Within r2SCAN+rVV10//rev-vdW-DF2, the decomposition of adsorbed SiF2I2 to adsorbed SiFI2 and adsorbed F on silicon-terminated HfSi(210) (indexed with b < c < a) (remark: not checked against measurements; an adsorbate has partly split) is found to have a ΔE_rxn (species adsorbed separately) of -0.85 eV. the reaction MoHCp(CO)3* → MoHCp(CO)2* + CO* on Mo(110) precovered with 9.1 NH per nm² (slab cell with a surface area of 1.75 nm²) was studied in harmonic transition-state theory on RPBE//rev-vdW-DF2 (remark: an adsorbed state may be short-lived; it may split as it lands; the layer has a lower arrangement that the search missed; may be too fast, as any rise to the separated fragments isn't counted), where its 200 °C forward rate constant, log10(k/s⁻¹) equals 11.4, its 300 °C forward rate constant, log10(k/s⁻¹) equals 11.7 and its 400 °C forward rate constant, log10(k/s⁻¹) equals 11.9. Within r2SCAN, dissolved Ga in NbC (Fm-3m) (rich limits set by the pure elements or spontaneous vacancies, ignoring other compounds) (remark: not checked against measurements; this route is in doubt) is found to have an equilibrium interstitial diffusion activation energy Q in the Nb-rich limit, measured from its lowest-energy site of 7.44 eV and an equilibrium interstitial diffusion activation energy Q in the C-rich limit, measured from its lowest-energy site of 7.51 eV. A freestanding [010]-oriented nanowire, 0.57 nm in diameter, of PdSi (Pnma) (6 atoms per unit cell, composition Pd3Si3, T = 300 K, transport along the wire axis) was studied in PBEsol on rescaled r2SCAN geometries (remark: not checked against measurements), where its G_ball (ΔEF = -0.2 eV) equals 2.76 G₀, its G_ball (ΔEF = -0.1 eV) equals 1.98 G₀, its G_ball (ΔEF = +0.1 eV) equals 2.78 G₀ and its G_ball (ΔEF = +0.2 eV) equals 2.99 G₀. The reaction C2H2(g) → C2H2* (addition to dangling bonds; one C atom bonds to each site) at two top atoms that face each other across a trough (bare Ge and bare Ge) on otherwise H-terminated Si(110) (in-plane supercell area 1.25 nm²) was studied in HSE06-D3(BJ)//r2SCAN+rVV10 (remark: not checked against measurements), where its reactant adsorption energy (negative if bound) equals -0.21 eV and its reaction energy from separated reactants to product equals -2.36 eV. Within rev-vdW-DF2, Co(Me-amd)2 adsorbed on Co/Si-terminated CoSi(100) precovered with 14.1 Si per nm² (1.56 nm² cell, Me-amd: N,N'-dimethylacetamidinate) (remark: this method missed its lab check on clean surfaces; the surface itself rearranges) is found to have a ΔE_ads (negative for stable adsorption) of -4.01 eV. Within r2SCAN, a Ga atom (bonded to 4 O and 1 H; to 4 O without the defect; 1.78 Å from the defect) at an O vacancy holding two H (charge 0; as two H on metals; the missing O was bonded to 3 Ga; nearest metals Ga at 1.7 Å, Ga at 1.9 Å, Ga at 2.0 Å, Ga at 3.2 Å and Zn at 3.2 Å) in amorphous Ga-Zn oxide (Ga:Zn = 5:1) (remark: not checked against measurements; a learned potential made the glass; includes a lasting rearrangement of the glass; with the core hole its sign may differ) is found to have an initial-state ΔBE(Ga 1s) vs. the Ga mean in the defect-free film of 0.24 eV and an initial-state ΔBE(Ga 1s) vs. the same atom without the defect of 0.11 eV. the reaction Ni(tmeda)Cl2* → Ni(CH3N(CH3)CH2CHN(CH3)CH3)Cl2* + H* on Al/Ni-terminated NiAl(110) precovered with 3.0 CH3CH(CH2)CH3 per nm² (1.64 nm² cell, tmeda: tetramethylethylenediamine) was studied in RPBE//rev-vdW-DF2 (remark: the layer rearranges into a higher form than its reference, and a lower one may exist; may be bound too weakly, as this method favours another spin), where its ETS − E(gas-phase reactant) equals 4.46 eV and its transition-state destabilization relative to the clean surface, both energies referenced to the gas (positive = less stable) equals 1.91 eV.